- wurtzite Al$_{0.67}$Sc$_{0.33}$N co-doped with Zn (2.08% of cation sites) and Si (2.08% of cation sites), fully relaxed, single Al$_{30}$Sc$_{16}$SiZnN$_{48}$ SQS: r2SCAN+rVV10 d$_{mean}$(Sc), bond length 2.072 Å